We ran HSE06 on Hg on Hf's site in monoclinic HfO2 in P21/c (net spin 1 μB at charge -1 and 0 μB at charge -2) (remark: such values missed their lab check) and found that its emission FWHM at 0 K for electron capture in charge state -1 is 0.49 eV. When a Hf interstitial in Si (μ<sub>tot</sub>(q = +2) = 2 μB, μ<sub>tot</sub>(q = +1) = 3 μB) is calculated with DD-r2SCAN (remark: the spin is unsure; such values missed their lab check), the emission FWHM at 0 K for electron capture in charge state +2 is 0.10 eV and the photoluminescence linewidth at 0 K for recombination of a valence-band hole with the defect in charge state +1 is 0.11 eV.